When HfPtVS6 (P312) is calculated with r2SCAN+rVV10 (remark: doubtful: it includes the strain energy of another functional's geometry), the enthalpy of formation is -1.08 eV/atom.
When Pb4AuAgLa4 (Cm, #8) is calculated with PET-OMAD-S (machine-learned potential), the enthalpy of formation is -0.60 eV/atom.
When CoCuO4 (Cmmm) is calculated with r2SCAN-L (remark: doubtful: it includes the strain energy of another functional's geometry), the enthalpy of formation is -0.70 eV/atom.
We ran DFT-PBEsol on CoNiAgAl3 (I4/mmm) (I4/mmm order with 100% unlike pairs) and found that its enthalpy of formation is -0.44 eV/atom.
When Bi2TeO6 (Aea2, #41) is calculated with DFT-r2SCAN, the enthalpy of formation is -1.31 eV/atom.
When SnCd4SeTe4 (I4/mmm) is calculated with DFT-PBEsol, the enthalpy of formation is -0.30 eV/atom.
We ran SCAN on HgKH3 (Pm-3m, #221) (remark: doubtful: it includes the strain energy of another functional's geometry) and found that its enthalpy of formation is 0.00 eV/atom.
We ran DFT-r2SCAN on TaZrSTe3 (P3m1, #156) (remark: doubtful: it includes the strain energy of another functional's geometry) and found that its enthalpy of formation is -0.83 eV/atom.
We ran MACE-MPA-0 (machine-learned potential) on ScAg2O4 (I41/a) and found that its enthalpy of formation is -1.38 eV/atom.
When GeSc2Te4 (I-4m2) is calculated with MACE-MPA-0 (machine-learned potential), the enthalpy of formation is -0.83 eV/atom.
We ran DFT-HSE06 on Al2Ga2P3Sb (Cm, #8) and found that its enthalpy of formation is -0.49 eV/atom.
When GaIn4P5 (I-4, #82) is calculated with PET-OMat-S (machine-learned potential), the enthalpy of formation is -0.27 eV/atom.
When Cd3Zn4Te7 (Cm) is calculated with r2SCAN+SOC (remark: doubtful: it includes the strain energy of another functional's geometry), the enthalpy of formation is -0.55 eV/atom.
We ran DFT-PBEsol on V5C4N (R-3m, #166) and found that its enthalpy of formation is -0.66 eV/atom.
We ran vdW-DF on Zr3SiO8 (I-42m, #121) and found that its enthalpy of formation is -3.42 eV/atom.
We ran PET-MAD-S 1.6 (machine-learned potential) on Sr2Ca2SbBiSe (I4mm, #107) and found that its enthalpy of formation is -1.43 eV/atom.
We ran DFT-PBEsol on SnSrS3 (Cmcm, #63) and found that its enthalpy of formation is -1.12 eV/atom.
When NdNi4Si (Cmmm) is calculated with DFT-PBEsol, the enthalpy of formation is -0.57 eV/atom.
We ran DFT-HSE06 on Pb2H2Cl4 (P21/c, #14) (remark: doubtful: it includes the strain energy of another functional's geometry) and found that its enthalpy of formation is -0.57 eV/atom.
We ran DFT-PBEsol on YMg2AsO6 (R3, #146) and found that its enthalpy of formation is -2.47 eV/atom.
We ran DFT (LDA) on KLaZr2O6 (P4/mmm) (remark: doubtful: it includes the strain energy of another functional's geometry) and found that its enthalpy of formation is -3.56 eV/atom.
When oxide argyrodite Li6PO5Br is calculated with RPA@r2SCAN (remark: doubtful: it includes the strain energy of another functional's geometry), the enthalpy of formation is -2.37 eV/atom.
We ran mBEEF on Sc2Ca2O5 (P4/mmm, #123) and found that its enthalpy of formation is -3.35 eV/atom.
When Ti3YN4 (P63/mmc, #194) is calculated with DFT-r2SCAN, the enthalpy of formation is -1.85 eV/atom.
We ran DFT-HSE06 on Pb2AuPt (Pmma, #51) (remark: doubtful: it includes the strain energy of another functional's geometry) and found that its enthalpy of formation is -0.17 eV/atom.
When NiCo (R-3m, #166) is calculated with PET-OMat-S (machine-learned potential), the enthalpy of formation is 0.01 eV/atom.
We ran DFT-PBEsol on Ni3CoSn3 (Cm) and found that its enthalpy of formation is -0.07 eV/atom.
We ran SevenNet-0 (machine-learned potential) on Be3Hg2Se5 (R3m, #160) and found that its enthalpy of formation is -0.45 eV/atom.
We ran PET-OMat-S (machine-learned potential) on Sn8PdNi (C222, #21) and found that its enthalpy of formation is -0.18 eV/atom.
When Re3WP6Sb2 (Cm, #8) is calculated with DFT-r2SCAN, the enthalpy of formation is -0.08 eV/atom.
When Rb2GeBr3Cl2I (Cm, #8) (Cm atomic arrangement with 50% mixed pairs) is calculated with DFT-PBEsol, the enthalpy of formation is -1.28 eV/atom.
We ran DFT-PBEsol on Pb5CdSn2Se8 (Cm) and found that its enthalpy of formation is -0.49 eV/atom.